We ran r2SCAN+rVV10 on amorphous Hf51Ti35Zr14 oxide (remark: a learned potential made the glass) and found that its density is 7.081 g/cm³, its Young's modulus is 135 GPa, its mean coordination of the cations is 6.20, its mean bond length is 2.055 Å and its formation energy is -3.57 eV/atom. When amorphous Fe-B-Si (16 at.% B and 10 at.% Si, balance Fe) is calculated with r2SCAN (remark: a learned potential made the glass), the density is 7.045 g/cm³, the mean coordination is 12.1, the mean bond length is 2.487 Å and the formation energy is -0.0240 eV/atom. We ran r2SCAN+rVV10 on amorphous Se-Ge-Ag-Ga (27 at.% Ge, 20 at.% Ag and 19 at.% Ga, balance Se) (remark: a learned potential made the glass) and found that its density is 5.904 g/cm³, its Young's modulus is 47.5 GPa, its mean coordination is 4.48 and its mean bond length is 2.608 Å. When amorphous Te-Ge-S (31 at.% Ge and 31 at.% S, balance Te) is calculated with r2SCAN+rVV10 (remark: a learned potential made the glass), the density is 4.320 g/cm³, the Young's modulus is 19.8 GPa, the mean coordination is 2.65, the mean bond length is 2.460 Å and the formation energy is -0.102 eV/atom. When amorphous Si₂₇Zr₉O₄₈N₁₆ is calculated with r2SCAN (remark: a learned potential made the glass), the static dielectric constant is 7.61. We ran r2SCAN+rVV10 on amorphous Si83N17 at 2.543 g/cm³ (remark: a learned potential made the glass) and found that its Young's modulus is 132 GPa, its mean coordination is 3.83, its mean bond length is 2.188 Å, its formation energy is -0.0587 eV/atom and its pressure is 2.2 GPa. We ran r2SCAN with HSE06's shift on amorphous titanium zirconium tantalum oxide (Ti₀.₆₁Zr₀.₃₁Ta₀.₀₈O₂.₀₄) (remark: a learned potential made the glass) and found that its calculated Tauc gap is 4.13 eV and its refractive index at 633 nm is 2.339. When amorphous Hf₂₃.₈Si₁₄.₆O₃₀.₈N₃₀.₈ is calculated with r2SCAN with HSE06's shift (remark: a learned potential made the glass), the calculated Tauc gap is 3.72 eV and the refractive index at 633 nm is 2.196. When amorphous ITZO (In:Zn:Sn = 44:31:25) is calculated with r2SCAN+rVV10 (remark: a learned potential made the glass), the density is 6.452 g/cm³, the Young's modulus is 104 GPa, the mean coordination of the cations is 5.29, the mean bond length is 2.091 Å and the formation energy is -1.71 eV/atom. We ran r2SCAN with HSE06's shift on amorphous tin zinc aluminum tungsten oxide (Sn₀.₅₂Zn₀.₂₅Al₀.₁₃W₀.₁O₁.₇₈₅) (remark: a learned potential made the glass) and found that its calculated Tauc gap is 3.12 eV and its refractive index at 633 nm is 2.018. We ran r2SCAN with HSE06's shift on amorphous silicon germanium phosphorus oxide (Si₀.₇Ge₀.₂₅P₀.₀₅O₂.₀₂₅) (remark: a learned potential made the glass) and found that its calculated Tauc gap is 6.06 eV and its refractive index at 633 nm is 1.508. We ran r2SCAN with HSE06's shift on amorphous aluminum hafnium scandium tantalum oxide (Al₀.₃₈Hf₀.₃₂Sc₀.₁₆Ta₀.₁₄O₁.₈) (remark: a learned potential made the glass) and found that its calculated Tauc gap is 5.02 eV and its refractive index at 633 nm is 1.968. We ran r2SCAN+D3 on amorphous Ga15Ge11Se74 (remark: a learned potential made the glass) and found that its formation energy is -0.241 eV/atom. When amorphous niobium tantalum hafnium oxide (Nb₀.₄₅Ta₀.₃₃Hf₀.₂₂O₂.₃₉) is calculated with r2SCAN with HSE06's shift (remark: a learned potential made the glass), the calculated Tauc gap is 4.34 eV and the refractive index at 633 nm is 2.096. We ran r2SCAN+rVV10 on amorphous Zr69Nb31 oxide (remark: a learned potential made the glass) and found that its density is 5.306 g/cm³, its Young's modulus is 116 GPa, its mean coordination of the cations is 6.40, its mean bond length is 2.092 Å and its formation energy is -3.39 eV/atom. When amorphous Si71P15Zr14 oxide is calculated with r2SCAN+rVV10 (remark: a learned potential made the glass), the density is 2.667 g/cm³, the Young's modulus is 68.5 GPa, the mean coordination of the cations is 4.20, the mean bond length is 1.685 Å and the formation energy is -2.94 eV/atom.